At the r²SCAN level, the (100) surface plane of VAl2O5 (Cmcm) shows a surface energy of 1.25 J/m^2.
At the GGA-PBEsol level, the (100) surface plane of milotaite (PdSbSe) shows a surface energy of 0.57 J/m^2.
According to r²SCAN, the (211) surface plane of Tl2Pd (I4/mcm) has a surface energy of 0.52 J/m^2.
At the r2SCAN+rVV10 level, the (111) surface plane of Sn2Be2As3P (C2) (remark: may be polar) shows a surface energy of 1.04 J/m^2.